Computed values

Task: estimate the DFT (r2SCAN) result for monoclinic TaMnBaN3 (space group P2_1).
Answer: net spin moment 0.00 μB per atom

Q: What does DFT (r2SCAN) give for tetragonal Pd5CoTe (space group P4/mmm)?
A: The highest magnetic moment on any atom is 2.46 μ_B, the μ_0M_s is 0.00 T, the magnitude of the spin polarisation of the Fermi-level density of states is 0.00 % and the ferromagnetic stabilization energy relative to the lowest competing magnetic order is -12 meV per magnetic atom.

Task: estimate the r2SCAN+rVV10 result for Pt3P4 (space group Pbca).
Answer: E_form -0.43 eV atom⁻¹

Task: estimate the DFT (r2SCAN) result for cubic Rh2FeTm(311) (space group Fm-3m).
Answer: work function Φ 3.55 eV

Task: estimate the DFT (r2SCAN) result for orthorhombic SrGeO2 (space group Pnma).
Answer: E_form -2.28 eV atom⁻¹

Q: What does r2SCAN+rVV10, by a search for non-collinear orders give for rhombohedral MnS2 (space group R-3m)?
A: The M_tot (noncollinear) is 0.00 μB per formula unit.

Task: estimate the DFT (r2SCAN) result for the (11-20) surface of Mn2Te3 (space group P-31c).
Answer: work function Φ 5.11 eV

Q: What does hybrid DFT (HSE06) give for Al3RhO6 (space group P21/c)?
A: The computed minimum direct energy gap is 3.72 eV and the computed band gap in the presence of spin-orbit coupling is 3.67 eV.